Simulation summary

Within SevenNet-0 (machine-learned potential), V_Gd⁰ (site 1 of 4) in gadolinium digermanate in No. 1 (44-atom supercell, referenced to the pure elements) is found to have an energy of formation of 12.98 eV.